compound; symmetry; method; result
YAsO3; R-3, rhombohedral; r²SCAN+rVV10; "energy above hull 156 meV/atom; cohesive energy 5.75 eV/atom; density 4.21 g/cm³"
C12H11N3OS; P-1, triclinic; r²SCAN+rVV10; "energy above hull 255 meV/atom; cohesive energy 4.98 eV/atom; density 1.54 g/cm³"
CrV(PO4)2; P1, triclinic; hybrid DFT (HSE06); computed least direct gap 2.35 eV
Na3AmSb2; P-3m1, trigonal; r²SCAN+rVV10; volume 27.1 Å³/atom